Simulation summary

| compound | symmetry | functional | remark | result |
|---|---|---|---|---|
| TiTeSe4 | Imma | r²SCAN+rVV10 | - | avg. Bader charge (Ti) 1.73 e; avg. Bader charge (Te) 0.93 e; avg. Bader charge (Se) -0.67 e |
| Mg2Si2As3P | C2 | r2SCAN meta-GGA | - | phosphorus electric field gradient (Vzz) -6.81 ×10²¹ V/m²; η of the EFG at P 0.91 |
| ZrBi | Cmcm | r2SCAN meta-GGA | - | plasma energy ħω_p 2.13 eV; vF,rms 2.66 ×10⁵ m/s; bulk resistivity × electron mean free path 31.1 ×10⁻¹⁶ Ω m²; smallest intraband plasma frequency 1.88 eV; max. plasma freq. 2.40 eV; ρ × λ (best axis) 25.7 ×10⁻¹⁶ Ω m² |
| CoIrSn4 | P4/mmm | r2SCAN meta-GGA | - | ε1 at 633 nm 3.2; dielectric loss factor ε″ at 633 nm wavelength 18 |
| MnNi4Ge | C2/m | r2SCAN meta-GGA | - | elastic stiffness constant C46 -5.7 GPa |
| KTlVCl4 | I4mm | r²SCAN+U+rVV10 | - | effective hole mass parallel to the ab plane 5.3 m₀ |
| Na4Cr2O8·3H2O | Fdd2 | r2SCAN meta-GGA | - | conduction-band effective mass along c 10 m₀; electron effective mass along the a axis 22 m₀ |
| Sr2MnIr4Ge3 | P-4m2 | r2SCAN meta-GGA | - | DOS at the Fermi level 0.34 per eV per atom |
| Ca3CrN4 | Pmn2_1 | r2SCAN meta-GGA | elastically unstable | elastic stiffness constant C11 137 GPa; elastic stiffness constant C12 104 GPa; elastic stiffness constant C13 67.9 GPa; elastic stiffness constant C22 148 GPa; elastic stiffness constant C23 65.8 GPa; elastic stiffness constant C33 111 GPa |
| Zn2SeS | P3m1 | r2SCAN meta-GGA | - | elastic stiffness constant C11 116 GPa; elastic stiffness constant C12 52.9 GPa; elastic stiffness constant C13 40.3 GPa; elastic stiffness constant C33 139 GPa; elastic stiffness constant C44 26.8 GPa; elastic stiffness constant C14 -0.8 GPa |
| Tl3Bi2MnSe6 | C2/m | r²SCAN+rVV10 | - | plasma energy ħω_p 1.84 eV; vF,rms 3.35 ×10⁵ m/s; bulk resistivity × electron mean free path 52.2 ×10⁻¹⁶ Ω m²; smallest intraband plasma frequency 1.74 eV; max. plasma freq. 1.95 eV; ρ × λ (best axis) 46.9 ×10⁻¹⁶ Ω m² |
| Ca2CoReO6 | P21/c | r²SCAN+U | - | elastic stiffness constant C11 225 GPa; elastic stiffness constant C12 113 GPa; elastic stiffness constant C13 104 GPa; elastic stiffness constant C22 231 GPa; elastic stiffness constant C23 116 GPa; elastic stiffness constant C33 244 GPa |